When atomic chlorine incorporated interstitially just below the (10-11)-oriented Ru surface (1.5 Cl atoms/nm², most stable site 2.15 to 4.3 Å deep) is calculated with r²SCAN+rVV10 on rescaled rev-vdW-DF2 geometries (remark: the same calculation in rev-vdW-DF2 missed its lab check on pure metals; metastable, as a structure with a displaced host atom lies over 1 eV lower), the solution energy E_sol of Cl relative to HCl(g) − ½ H₂(g) (E_sol < 0 exothermic) is 7.17 eV and the relative energy (on-surface chlorine taken as zero) is 9.16 eV.